First-principles data

Q: What does transition-state theory on rev-vdW-DF2//r2SCAN+rVV10 give for the reaction MoO2Cl* → MoO2* + Cl* (further dissociation; following MoO2Cl2 → MoO2Cl* + Cl*; the grafted Mo is bonded to three Ge of the surface) on bare Ge(100), with buckled dimers (p(2×2)) (1.28 nm² cell) (remark: not checked against measurements; a lower path may exist)?
A: The log10 k (k in s⁻¹) at 100 °C is -4.3, the log10 k (k in s⁻¹) at 200 °C is -0.8, the log10 k (k in s⁻¹) at 300 °C is 1.4 and the log10 k (k in s⁻¹) at 400 °C is 3.0.

Q: What does DD-r2SCAN give for O-site As (As_O) in β-Ga2O3 (space group C2/m) (oxygen site having 3 gallium neighbours, mean distance 1.91 Å, excess of spin-up over spin-down worth 0 μB at charge +1 and 1 μB at charge 0, charge +1 relaxed to a metastable form) (remark: a lower electronic state was found; one charge is never the lowest (negative U); such values missed their lab check)?
A: The reorganisation energy λ for q = +1, starting at the q = 0 equilibrium geometry is 1.82 eV.

Q: What does ωB97M-V/SMD//B3LYP-D4 give for the first transition state in the aqueous cleavage of the Si-H bond of Si-H on the dimer of a nine-atom cage cut from Si(100) and capped with H (a cluster model of silicon) by OH⁻ (3 further explicit waters, etchant at 1 mol/L, associative path; at this point: Si-O forms)?
A: The Si-H Wiberg bond order (bond to the leaving group) is 0.93, the charge of the central Si in Knizia's intrinsic atomic orbital scheme is 0.21 e, the IAO charge q(H) of the leaving atom is -0.10 e and the Si-O Wiberg bond order (forming bond) is 0.14.

Task: estimate the ωB97M-V/C-PCM//B3LYP-D4 with no outer waters and a literature proton hydration energy result for the aqueous equilibrium [Pd(OH)5(H2O)]⁻ ⇌ [Pd(OH)6]²⁻ + H⁺ (remark: the same calculation in ωB97M-V/SMD missed its lab check).
Answer: −log Ka at 25 °C 12.1

Task: estimate the DFT-PBEsol result for rutile-phase TiO2 containing 1 Mg in place of Ti and 1 vacant O site per 8 formula units (lowest-energy arrangement considered, (101) film with in-plane lattice parameters fixed to those of MoO2, SG P1, axes as in ideal rutile) (remark: not checked against measurements; for one orientation of the dopants; undoped rutile TiO2 comes out much too soft; includes local shifts around the defects).
Answer: mean polar off-centring of titanium along the a axis 0.012 Å, average polar displacement of Ti along b 0.019 Å and average polar displacement of Ti along c 0.084 Å

Task: estimate the transition-state theory on ωB97M-V//r2SCAN+rVV10 result for the reaction O-H* + Hf(MeCp)2Me(OMe) → O-Hf(MeCp)2Me* + MeOH (Hf(MeCp)2Me(OMe) = methoxo(methyl)bis(methylcyclopentadienyl)hafnium) at a full inhibitor layer of trimethoxy(propyl)silane (bound by Si(nPr)(OMe)3 + H* → SiC5H13O2* + CH4O; 2.5 per nm²) on a-HfO2 slab with 6.7 surface OH per nm² (1.19 nm² supercell, gas pressure 10 Pa) (remark: not checked against measurements; a structure isn't fully relaxed; from a constrained structure, not a true saddle; one patch of a glass that a learned potential made; with estimated vibrations).
Answer: common logarithm of the forward reaction rate coefficient (per second, from the adsorbed state) at 250 °C -35.6

Q: What does ωB97M-V//ωB97X-D3(BJ) give for gaseous TaCl4(dmp) (name: tetrachloro(3-dimethylaminopropyl)tantalum) (remark: not checked against measurements)?
A: The vertical ionisation energy (VIE) is 9.45 eV, the EA (vertical) is 1.76 eV, the adiabatic electron affinity is 2.08 eV and the VDE (anion) is 2.33 eV.

Q: What does r2SCAN+rVV10 give for the reaction Al(CH3)2* + F* + CH4(g) → Al(CH3)3* + HF(g) at a top Al atom (originally bonded to 5 F) on α-AlF3(01-12) at its fivefold-coordinated site (surface area of 1.92 nm² per cell) (remark: not checked against measurements; a state may be metastable; includes a rearrangement of the surface)?
A: The reaction energy ΔE for taking up the ligand is 3.05 eV.

Task: estimate the r2SCAN+rVV10 result for the reaction Si-H + HBr → Si-Br + H2 of one molecule with one Si-H bond in amorphous hydrogenated silicon carbonitride (a-SiCN:H) containing 39 at.% hydrogen (Si36N22C28H54 model) (at one 1.5 Å bond picked as typical, with the attacked Si bonded to 1 H, 1 N and 2 C, and the leaving H to 1 Si, in the product) (remark: the glass is a bond-switching model).
Answer: distance between the attacked Si and the Br of the molecule 2.31 Å

Q: What does transition-state theory on optB88-vdW//r2SCAN+rVV10 give for the reaction O-H* + BuCN → O-(BuCN·H)* (BuCN = pentanenitrile) on a-SiO2 slab with 4.1 surface OH per nm² (1.45 nm² supercell, gas pressure 10 Pa) (remark: r2SCAN+rVV10 missed its lab check on sticking probabilities; a lower path may exist; one patch of a glass that a learned potential made; the slab has a lower form)?
A: The Arrhenius activation energy for reaction from the adsorbed state (250 °C) is 1.74 eV, the common logarithm of the forward reaction rate coefficient (per second, from the adsorbed state) at 250 °C is -4.0, the log10 kr (reverse reaction, kr in s⁻¹) at 250 °C is 6.5 and the log10 of the forward turnover frequency in s⁻¹ at 250 °C, neglecting the reverse reaction is -4.9.

Q: What does one-shot HSE06 on r2SCAN+rVV10 orbitals and geometries give for a vacuum-separated ZrO2 (101) slab containing 5 cation planes and constructed from the tetragonal structure (space group P42/nmc) (hkl in the 3.6 × 3.6 × 5.2 Å cell setting, NH-for-O substitution at 4 per 45 Å² on each face) (remark: not checked against measurements; sensitive to the arrangement of H; the k-mesh can miss a band edge)?
A: The average ionization potential of the two surfaces is 5.71 eV, the Eea averaged over the two sides is 0.93 eV and the calculated electronic band gap (counting any surface states) is 4.8 eV.

Q: What does B2GP-PLYP-D3(BJ)//ωB97X-D3(BJ) give for dissociative electron ionisation of isolated MoBr2(CO)2 (products: MoBr2(CO), CO⁺, 2 e⁻) (remark: not checked against measurements)?
A: The thermochemical reaction threshold ΔE(0 K) is 16.01 eV.

Task: estimate the DFT-HSE06 result for Cl at an interstitial site (Cl_i) in 2H-MoSe2 (remark: a lower state may be missing; this method missed its lab check).
Answer: E(+/-) - E_VBM 0.26 eV and E_CBM - E(+/-) 1.15 eV

Q: What does PBE0-D3(BJ)//ωB97X-D3(BJ) give for gaseous RuMeF3 (name: trifluoro(methyl)ruthenium) (remark: not checked against measurements; a ground state's spin is unsure)?
A: The vertical ionisation energy (VIE) is 10.06 eV, the EA (vertical) is 2.01 eV and the adiabatic electron affinity is 3.03 eV.

Q: What does DFT-HSE06 give for the complex formed by Zn-site Cu and a vacancy on the Zn sublattice (Cu_Zn–V_Zn) in ZnO (charge 0, spin 3/2, about C1 symmetry, nucleus: Cu with 4 O at 1.82 to 1.94 Å, part of the defect and with the most spin) (remark: transition-metal guests' couplings missed their lab check; sensitive to the k-mesh; much of the isotropic part may be the PAW potential's error; rough, as it's sensitive to the k-mesh; the orbital term is left out, and may be large)?
A: The ⁶³Cu principal hyperfine coupling constant (smallest in magnitude) is -118 MHz, the principal copper-63 hyperfine component of intermediate magnitude is -156 MHz, the ⁶³Cu principal hyperfine coupling constant (largest in magnitude) is -223 MHz and the core-electron part A1c of the ⁶³Cu contact hyperfine coupling is -97.6 MHz.

Q: What does RPBE//r2SCAN+rVV10 give for the reaction 1/2 Cl2(g) → Cl(surface) on bare Mo(110) following chlorine adsorption, 7.2 × 10¹⁴ cm⁻² Cl added (surface area of 0.84 nm² per cell) (remark: r2SCAN+rVV10 missed its lab check)?
A: The cumulative average reaction energy up to this coverage, starting from zero is -2.38 eV and the avg. reaction energy, initial coverage 4.8 nm⁻², final coverage as stated is -2.09 eV.

Task: estimate the r2SCAN + Boltzmann transport with a constant mean free path result for Ca2SnGe2 (space group P4/mbm) (geometry optimized at the r²SCAN level) (remark: not checked against measurements).
Answer: three-axis average of the transverse orbital MR at a field-mean free path product of 100 T nm 1.9 %, three-axis average of the transverse orbital MR at a field-mean free path product of 1000 T nm 43 %, longitudinal orbital magnetoresistance Δρ/ρ at Bℓ = 100 T nm, averaged over three axes 0.64 % and longitudinal orbital magnetoresistance Δρ/ρ at Bℓ = 1000 T nm, averaged over three axes 14 %

Task: estimate the DFT-r2SCAN result for the Σ59 (553)[1-10] symmetric tilt grain boundary in fcc Au (remark: this method missed its lab check).
Answer: excess energy of the grain boundary per unit area 0.349 J m-2 and excess volume per unit area 0.35 Å

Q: What does a collision-limit estimate on ωB97M(2)//PBE0-D3(BJ) give for the gas-phase reaction PCl2(NH2) → PCl2 + NH2 (remark: not checked against measurements)?
A: The upper limit of log10 k∞ (k∞ in s⁻¹) at 200 °C is -20.0, the upper limit of log10 k∞ (k∞ in s⁻¹) at 300 °C is -13.4 and the upper limit of log10 k∞ (k∞ in s⁻¹) at 400 °C is -8.8.

Task: estimate the DFT-PBEsol result for substitutional Mo (Mo_Ir) in Ir (remark: this method missed its lab check).
Answer: formation energy relative to the unstrained crystal at -1.5% hydrostatic volume strain 31 meV, formation energy relative to the unstrained crystal at +1.5% hydrostatic volume strain -31 meV, E_f(ε) − E_f(0) for biaxial strain ε = -2% in the (111) plane 63 meV, E_f(ε) − E_f(0) for biaxial strain ε = +2% in the (111) plane -60 meV, formation energy change ΔE_form (uniaxial stress ∥ [100], -1% strain) 8 meV and formation energy change ΔE_form (uniaxial stress ∥ [100], +1% strain) -9 meV

Q: What does HSE06-D3(BJ) on r2SCAN+rVV10 geometries give for a 5-layer stack of WSe2 in AbA BcB CbC AcA CbC stacking (registry given bottom first, anions in caps) (remark: not checked against measurements)?
A: The electrostatic potential jump from the vacuum below to the vacuum above is -44.3 mV and the out-of-plane 2D polarization (positive upward) is -0.392 pC/m.

Q: What does ωB97M-V/SMD//B3LYP-D4 give for aqueous-phase Si–N bond breaking by H3PO4 in silicon nitride modeled by the Si(NH2)2F-N(SiH3)2 cluster (3 added explicit waters, c(etchant) = 1 mol/L, along the associative path) (remark: this method missed its lab check; in ωB97M-V/SMD it lies below a neighboring minimum, so is no barrier from that side)?
A: The ΔG_TS4 relative to the sum of the isolated reactants (H transfer, T = 25 °C) is -68.3 kJ/mol.

Q: What does LAK on r2SCAN geometries give for an O atom (bonded to 1 In and 2 Ga at 1.84 to 2.13 Å) in amorphous indium gallium zinc oxide with an atomic ratio of In:Ga:Zn = 1:3:2 (defect-free, melt-quenched sample 4) (remark: such values missed their lab check; a learned potential made the glass)?
A: The ¹⁷O quadrupole coupling constant (C_Q) is 4.91 MHz.

Task: estimate the ωB97M-V with measured sublimation enthalpies and rev-vdW-DF2's formation energy of the solid result for the reaction Ni(CH2CHCH2)Cp(g) + 1/2 Si2H6(g) → NiSi(s) + 8/5 CpH(g) + 17/10 H2(g) (remark: this method missed its lab check).
Answer: heat of reaction at 298 K (ΔH) -2.16 eV